Simulation summary

BaMg₅Ge₂ (No. 71)
functional: r²SCAN
field gradient Vzz (Ba): 6.77 ×10²¹ V/m²
field gradient's asymmetry (Ba): 0.27
quadrupole coupling size (Ba): 38.6 MHz
highest NQR line (Ba): 19.5 MHz
field gradient Vzz (Ge): -2.19 ×10²¹ V/m²
field gradient's asymmetry (Ge): 0.87

K4Al3Si3O12 (P-43n)
functional: r²SCAN
field gradient Vzz (K): 1.56 ×10²¹ V/m²
field gradient's asymmetry (K): 0.00
quadrupole coupling size (K): 2.27 MHz
highest NQR line (K): 1.14 MHz
field gradient Vzz (Al): -0.31 ×10²¹ V/m²
field gradient's asymmetry (Al): 0.00

Rb₂NaNbOF₅ (No. 107)
functional: r²SCAN
field gradient Vzz (Rb): -1.44 ×10²¹ V/m²
field gradient's asymmetry (Rb): 0.61
quadrupole coupling size (Rb): 4.65 MHz
highest NQR line (Rb): 2.46 MHz
field gradient Vzz (Na): -0.31 ×10²¹ V/m²
field gradient's asymmetry (Na): 0.01

CuMn2Te4 (Fd-3m)
functional: r2SCAN+rVV10
field gradient Vzz (Cu): 0.00 ×10²¹ V/m²
field gradient Vzz (Mn): 0.30 ×10²¹ V/m²
field gradient's asymmetry (Mn): 0.00
quadrupole coupling size (Mn): 2.36 MHz
highest NQR line (Mn): 0.709 MHz

MoTe₄Br (No. 2)
functional: r2SCAN+rVV10
field gradient Vzz (Mo): -0.76 ×10²¹ V/m²
field gradient's asymmetry (Mo): 0.25
quadrupole coupling size (Mo): 0.404 MHz
highest NQR line (Mo): 0.120 MHz
field gradient Vzz (Br): 17.6 ×10²¹ V/m²
field gradient's asymmetry (Br): 0.93

Sc₆CrGa₂ (No. 189)
functional: r²SCAN
field gradient Vzz (Cr): 3.79 ×10²¹ V/m²
field gradient's asymmetry (Cr): 0.00
quadrupole coupling size (Cr): 13.7 MHz
highest NQR line (Cr): 6.87 MHz
field gradient Vzz (Ga): 11.2 ×10²¹ V/m²
field gradient's asymmetry (Ga): 0.00

TlInSn2Cl8 (P-1)
functional: r2SCAN+rVV10
field gradient Vzz (Sn): -13.2 ×10²¹ V/m²
field gradient's asymmetry (Sn): 0.53

Sc2RhGa3 (Fmmm)
functional: r²SCAN
field gradient Vzz (Rh): 12.2 ×10²¹ V/m²
field gradient's asymmetry (Rh): 0.16

La₃Th₂UN₆ (No. 12)
functional: r²SCAN
field gradient Vzz (Th): 33.5 ×10²¹ V/m²
field gradient's asymmetry (Th): 0.06
quadrupole coupling size (Th): 2522 MHz
highest NQR line (Th): 756 MHz

CuAu6Zn2 (C2/m)
functional: r²SCAN
field gradient Vzz (Cu): -2.29 ×10²¹ V/m²
field gradient's asymmetry (Cu): 0.84
quadrupole coupling size (Cu): 12.2 MHz
highest NQR line (Cu): 6.78 MHz
field gradient Vzz (Zn): 0.95 ×10²¹ V/m²
field gradient's asymmetry (Zn): 0.38

HfVInC (P63mc)
functional: r²SCAN
field gradient Vzz (Hf): 16.4 ×10²¹ V/m²
field gradient's asymmetry (Hf): 0.00
quadrupole coupling size (Hf): 1335 MHz
highest NQR line (Hf): 286 MHz
field gradient Vzz (V): 0.11 ×10²¹ V/m²
field gradient's asymmetry (V): 0.00

Ti₂MnIr₂AgAl₂ (No. 115)
functional: r²SCAN
field gradient Vzz (Ti): -1.01 ×10²¹ V/m²
field gradient's asymmetry (Ti): 0.84
quadrupole coupling size (Ti): 6.04 MHz
highest NQR line (Ti): 1.20 MHz
field gradient Vzz (Mn): -0.93 ×10²¹ V/m²
field gradient's asymmetry (Mn): 0.00

ZrSb (No. 194)
functional: r2SCAN+rVV10
field gradient Vzz (Zr): -3.46 ×10²¹ V/m²
field gradient's asymmetry (Zr): 0.00
quadrupole coupling size (Zr): 14.7 MHz
highest NQR line (Zr): 4.41 MHz

BaAg₂RuBr₈ (No. 2)
functional: r2SCAN+rVV10
field gradient Vzz (Ru): 14.8 ×10²¹ V/m²
field gradient's asymmetry (Ru): 0.39
quadrupole coupling size (Ru): 164 MHz
highest NQR line (Ru): 48.0 MHz

corkite (PbFe₃(PO₄)(SO₄)(OH)₆)
functional: r2SCAN+U
field gradient Vzz (Pb): -16.6 ×10²¹ V/m²
field gradient's asymmetry (Pb): 0.12
field gradient Vzz (Fe): 3.16 ×10²¹ V/m²
field gradient's asymmetry (Fe): 0.20
field gradient Vzz (P): -2.48 ×10²¹ V/m²
field gradient's asymmetry (P): 0.04

Ba₂CoUO₆ (No. 225)
functional: r2SCAN+U
field gradient Vzz (Ba): 0.38 ×10²¹ V/m²
field gradient's asymmetry (Ba): 0.01
quadrupole coupling size (Ba): 2.17 MHz
highest NQR line (Ba): 1.09 MHz
field gradient Vzz (Co): 9.65 ×10²¹ V/m²
field gradient's asymmetry (Co): 0.00

Tl₂Cu₂TiS₄ (No. 132)
functional: r²SCAN
field gradient Vzz (Tl): 2.36 ×10²¹ V/m²
field gradient's asymmetry (Tl): 0.23
field gradient Vzz (Cu): 1.60 ×10²¹ V/m²
field gradient's asymmetry (Cu): 0.60
quadrupole coupling size (Cu): 8.54 MHz
highest NQR line (Cu): 4.52 MHz

CaSnP (No. 129)
functional: r2SCAN+rVV10
field gradient Vzz (Ca): 3.66 ×10²¹ V/m²
field gradient's asymmetry (Ca): 0.00
quadrupole coupling size (Ca): 3.62 MHz
highest NQR line (Ca): 0.775 MHz
field gradient Vzz (Sn): -14.5 ×10²¹ V/m²
field gradient's asymmetry (Sn): 0.00

Cr₄OF₁₁ (No. 1)
functional: r2SCAN+U
field gradient Vzz (O): -11.4 ×10²¹ V/m²
field gradient's asymmetry (O): 0.95
quadrupole coupling size (O): 7.03 MHz
highest NQR line (O): 1.88 MHz

Rb₂AgPbCl₆ (No. 14)
functional: r2SCAN+rVV10
field gradient Vzz (Rb): 1.59 ×10²¹ V/m²
field gradient's asymmetry (Rb): 0.56
quadrupole coupling size (Rb): 5.12 MHz
highest NQR line (Rb): 2.69 MHz

CrIr4Ga3 (P4/mmm)
functional: r²SCAN
field gradient Vzz (Cr): -1.79 ×10²¹ V/m²
field gradient's asymmetry (Cr): 0.00
quadrupole coupling size (Cr): 6.48 MHz
highest NQR line (Cr): 3.24 MHz

Na2VPN4 (I-4)
functional: r²SCAN
field gradient Vzz (N): 2.61 ×10²¹ V/m²
field gradient's asymmetry (N): 0.19
quadrupole coupling size (N): 1.29 MHz
highest NQR line (N): 1.03 MHz

Fe₁₅Ir (No. 221)
functional: r²SCAN
field gradient Vzz (Ir): 0.00 ×10²¹ V/m²

HfFeSn (No. 63)
functional: r²SCAN
field gradient Vzz (Hf): 3.93 ×10²¹ V/m²
field gradient's asymmetry (Hf): 0.49
quadrupole coupling size (Hf): 320 MHz
highest NQR line (Hf): 66.9 MHz
field gradient Vzz (Fe): 1.56 ×10²¹ V/m²
field gradient's asymmetry (Fe): 0.04